First-principles data

Task: estimate the MACE-MPA-0 (machine-learned potential) result for CoNi4Si10 in R-3m.
Answer: incompressibility 173 GPa